Calculated properties

- monoclinic Ca2AgZn (P21/m, #11): r²SCAN bulk modulus K 36 GPa
- alamosite (lead metasilicate): r²SCAN Bader partial charge averaged over Pb sites 1.43 e, Bader partial charge averaged over Si sites 3.32 e, Bader partial charge averaged over O sites -1.59 e
- tetragonal Hf2MoAu (P4/mmm, #123): r²SCAN plasma energy ħω_p 4.85 eV, RMS Fermi velocity 4.78 ×10⁵ m/s, ρ_0λ product 10.6 ×10⁻¹⁶ Ω m², smallest intraband plasma frequency 4.69 eV, ω_p,max 4.93 eV, resistivity–mean free path product along the best axis 10.4 ×10⁻¹⁶ Ω m²
- monoclinic CaSc2Po4 (P2/m, #10): r2SCAN+rVV10 heat of formation -1.24 eV atom⁻¹